Computed values

VNb<sub>3</sub>Ta<sub>2</sub>AsP<sub>5</sub> (Cm, #8) by LDA -> density of states N(E) averaged over approximately E<sub>F</sub> ± 0.4 eV 0.309 states/eV per atom
NiSrSi<sub>3</sub> (Fmm2, #42) by r²SCAN -> density of states N(E) averaged over approximately E<sub>F</sub> ± 0.4 eV 0.296 states/eV per atom, ω<sub>max</sub>(Γ) of the simulation cell 356.2 cm-1
Ba2SrCu3O6 (C2/m), +2.4% biaxial strain in the (100) plane by v2-sregTM (remark: doubtful: the average over energy may be far from the value at the Fermi level itself, and can even change the other way) -> density of states N(E) averaged over approximately E<sub>F</sub> ± 0.4 eV 0.249 states/eV per atom
AuSeO<sub>3</sub> (P2<sub>1</sub>/m, #11) by MGGAC -> density of states N(E) averaged over approximately E<sub>F</sub> ± 0.4 eV 0.329 states/eV per atom
WVMo2S8 (P-6m2) by rVV10 -> density of states N(E) averaged over approximately E<sub>F</sub> ± 0.4 eV 0.146 states/eV per atom, spin polarization near the Fermi level -33.13 %, isotropic shear modulus μ (Hill approximation) 34.18 GPa, Young's modulus (Voigt–Reuss–Hill average) 85.37 GPa, elastic stiffness coefficient c<sub>11</sub> 202.7 GPa, elastic stiffness coefficient c<sub>12</sub> 54.40 GPa
NiCo<sub>3</sub>ScMg (R3m, #160) by r²SCAN -> density of states N(E) averaged over approximately E<sub>F</sub> ± 0.4 eV 0.748 states/eV per atom, spin polarization near the Fermi level -53.88 %, ω<sub>max</sub>(Γ) of the simulation cell 335.8 cm-1, largest local spin magnetic moment μ<sub>spin</sub> 1.626 μ_B, alloy formation enthalpy from the F-43m parent compounds MgScNi<sub>4</sub> and MgScCo<sub>4</sub> 7.524 meV atom⁻¹
YAgSn (P-6m2) by GGA-PBEsol -> density of states N(E) averaged over approximately E<sub>F</sub> ± 0.4 eV 0.391 states/eV per atom, isotropic shear modulus μ (Hill approximation) 46.89 GPa, Young's modulus (Voigt–Reuss–Hill average) 117.7 GPa, elastic stiffness coefficient c<sub>11</sub> 158.5 GPa, elastic stiffness coefficient c<sub>12</sub> 70.46 GPa, elastic stiffness coefficient c<sub>13</sub> 46.62 GPa
SnRu (Pm-3m, #221) by GGA-PBEsol (remark: doubtful) -> density of states N(E) averaged over approximately E<sub>F</sub> ± 0.4 eV 0.432 states/eV per atom
Pt5Ge (P-1) by HSE -> density of states N(E) averaged over approximately E<sub>F</sub> ± 0.4 eV 0.570 states/eV per atom
Co<sub>2</sub>BaAs<sub>2</sub> (Fmmm, #69) by HSE -> density of states N(E) averaged over approximately E<sub>F</sub> ± 0.4 eV 0.375 states/eV per atom
BaAlNiGe2 (F222) by GGA-PBEsol -> density of states N(E) averaged over approximately E<sub>F</sub> ± 0.4 eV 0.362 states/eV per atom, ω<sub>max</sub>(Γ) of the simulation cell 311.5 cm-1, alloy formation enthalpy from the I4/mmm parent compounds BaAl<sub>2</sub>Ge<sub>2</sub> and BaNi<sub>2</sub>Ge<sub>2</sub> 14.00 meV atom⁻¹
LuScB4 (Pmmm) by HSE -> density of states N(E) averaged over approximately E<sub>F</sub> ± 0.4 eV 0.223 states/eV per atom, alloy formation enthalpy from the P6/mmm parent compounds ScB<sub>2</sub> and LuB<sub>2</sub> 11.17 meV atom⁻¹
HfZrSn2Se8 (I-4m2) by GGA-PBEsol -> density of states N(E) averaged over approximately E<sub>F</sub> ± 0.4 eV 0.260 states/eV per atom
Heusler AlRu<sub>2</sub>Ti by LDA -> density of states N(E) averaged over approximately E<sub>F</sub> ± 0.4 eV 0.821 states/eV per atom
GaAl<sub>2</sub>Ni<sub>3</sub>Fe<sub>3</sub>Ta<sub>3</sub> (Imm2, #44) by HISS -> density of states N(E) averaged over approximately E<sub>F</sub> ± 0.4 eV 0.157 states/eV per atom, spin polarization near the Fermi level 71.23 %, largest local spin magnetic moment μ<sub>spin</sub> 1.754 μ_B
Ti3Mo2Zr3C8 (P3m1) by r²SCAN -> density of states N(E) averaged over approximately E<sub>F</sub> ± 0.4 eV 0.517 states/eV per atom
Ti3NiCu8 (P-3m1) by BEEF-vdW -> density of states N(E) averaged over approximately E<sub>F</sub> ± 0.4 eV 0.757 states/eV per atom
Ta<sub>6</sub>C<sub>5</sub> (C2/m, #12) by BEEF-vdW -> density of states N(E) averaged over approximately E<sub>F</sub> ± 0.4 eV 0.327 states/eV per atom
RuAgYbSi<sub>2</sub> (F222, #22) by r²SCAN (remark: doubtful) -> density of states N(E) averaged over approximately E<sub>F</sub> ± 0.4 eV 2.237 states/eV per atom, ω<sub>max</sub>(Γ) of the simulation cell 417.8 cm-1
3C-Ag by MS-B86bl -> density of states N(E) averaged over approximately E<sub>F</sub> ± 0.4 eV 0.263 states/eV per atom
Ta<sub>2</sub>Fe<sub>2</sub>TeSe<sub>5</sub> (Pm, #6) by HSE06+D3(BJ) (remark: not the ground state) -> density of states N(E) averaged over approximately E<sub>F</sub> ± 0.4 eV 0.111 states/eV per atom, spin polarization near the Fermi level -27.59 %, largest local spin magnetic moment μ<sub>spin</sub> 3.146 μ_B, alloy formation enthalpy from the P21/m parent compounds FeTaTe<sub>3</sub> and FeTaSe<sub>3</sub> -0.604 meV atom⁻¹
SnCu<sub>3</sub> (Pm-3m, #221) by LDA -> density of states N(E) averaged over approximately E<sub>F</sub> ± 0.4 eV 0.285 states/eV per atom
Al<sub>2</sub>BaGe<sub>2</sub> (Fmmm, #69) by HSE (remark: doubtful: it relaxed to a cell whose proportions differ from the given one's by over 8%) -> density of states N(E) averaged over approximately E<sub>F</sub> ± 0.4 eV 0.176 states/eV per atom
Ta2NbW3C4 (Pm) by r²SCAN -> density of states N(E) averaged over approximately E<sub>F</sub> ± 0.4 eV 0.420 states/eV per atom, isotropic shear modulus μ (Hill approximation) 141.7 GPa, Young's modulus (Voigt–Reuss–Hill average) 370.1 GPa, ω<sub>max</sub>(Γ) of the simulation cell 672.4 cm-1, alloy formation enthalpy from the R-3m parent compounds TaNb<sub>2</sub>C<sub>2</sub> and TaW<sub>2</sub>C<sub>2</sub> -1.477 meV atom⁻¹, Poisson's ratio ν<sub>H</sub> in the Hill approximation 0.306
Zr<sub>4</sub>P<sub>2</sub>Se<sub>3</sub>S (Pm, #6) by r2SCAN+D3(BJ) -> density of states N(E) averaged over approximately E<sub>F</sub> ± 0.4 eV 0.308 states/eV per atom, ω<sub>max</sub>(Γ) of the simulation cell 382.0 cm-1, alloy formation enthalpy from the R-3m parent compounds Zr<sub>2</sub>PS<sub>2</sub> and Zr<sub>2</sub>PSe<sub>2</sub> 0.855 meV atom⁻¹
WNb<sub>2</sub>Zr<sub>3</sub>N<sub>6</sub> (P3m1, #156) by BLYP -> density of states N(E) averaged over approximately E<sub>F</sub> ± 0.4 eV 0.359 states/eV per atom
Cd3Mn3S2Se4 (P-3m1) by TM (remark: not the ground state) -> density of states N(E) averaged over approximately E<sub>F</sub> ± 0.4 eV 0.262 states/eV per atom, spin polarization near the Fermi level 14.03 %, largest local spin magnetic moment μ<sub>spin</sub> 4.230 μ_B
Y<sub>2</sub>GeSe (R-3m, #166) by SOGGA -> density of states N(E) averaged over approximately E<sub>F</sub> ± 0.4 eV 0.284 states/eV per atom
IrCu<sub>3</sub>Y<sub>4</sub> (Im-3m, #229) by optB88-vdW -> density of states N(E) averaged over approximately E<sub>F</sub> ± 0.4 eV 0.675 states/eV per atom
Ni<sub>4</sub>Nb<sub>4</sub>SiGe<sub>3</sub> (I4mm, #107) by HSE -> density of states N(E) averaged over approximately E<sub>F</sub> ± 0.4 eV 0.564 states/eV per atom
Ga<sub>2</sub>B<sub>4</sub>As<sub>3</sub>N<sub>3</sub> (P3m1, #156) by WC -> density of states N(E) averaged over approximately E<sub>F</sub> ± 0.4 eV 0.145 states/eV per atom
CuMnNi<sub>2</sub> (C2/c, #15) by r2SCAN+rVV10 (remark: not the ground state) -> density of states N(E) averaged over approximately E<sub>F</sub> ± 0.4 eV 0.693 states/eV per atom, spin polarization near the Fermi level -49.79 %, largest local spin magnetic moment μ<sub>spin</sub> 3.728 μ_B